{"formula": "bare (0001) face of ruthenium", "case": "MoOF4 adsorbed, simulation cell cross-section 1.01 nm²", "xc": "rev-vdW-DF2//r2SCAN+rVV10", "remark": "this method missed its lab check on desorption; the adsorbed molecule has a nearly broken bond", "molecular adsorption energy (negative if bound) [eV]": -1.83}
{"formula": "clean (100) surface of TiN", "case": "tricarbonyl(trimethylenemethane)ruthenium adsorbed on a full inhibitor layer of ethanethiol (bound by EtSH → C2H5S* + ½ H2; 5.0 per nm²), simulation cell cross-section 1.78 nm²", "xc": "rev-vdW-DF2//r2SCAN+rVV10", "remark": "not checked against measurements; its electronic state is in doubt", "molecular adsorption energy (negative if bound) [eV]": -0.36}
{"formula": "amorphous SiO2 surface with an OH density of 4.1 nm⁻²", "case": "RuO4 adsorbed on a full inhibitor layer of butyltrihydroxysilane (bound by Si(nBu)(OH)3 + H* → SiC4H11O2* + H2O; 2.8 per nm²), simulation cell cross-section 1.45 nm²", "xc": "HSE06-D3(BJ)//r2SCAN+rVV10", "remark": "not checked against measurements; one patch of a glass that a learned potential made; the slab has a lower form", "molecular adsorption energy (negative if bound) [eV]": -0.48}
{"formula": "amorphous Al2O3 with 7.2 OH per nm²", "case": "1,3-diisopropylimidazol-2-ylidene adsorbed, 2.22 nm² cell", "xc": "HSE06-D3(BJ)//r2SCAN+rVV10", "remark": "not checked against measurements; one patch of a glass that a learned potential made; the slab has a lower form", "molecular adsorption energy (negative if bound) [eV]": -2.13}